First-principles data

Al8SbAs7 [F-43m], Te on Sb's site, an ordered alloy by DD-RSH-CAM -> distance from the Te atom to its nearest neighbour, Al (charge +1) 2.66 Å, displacement of the Te atom from the lattice site (charge +1) 0.01 Å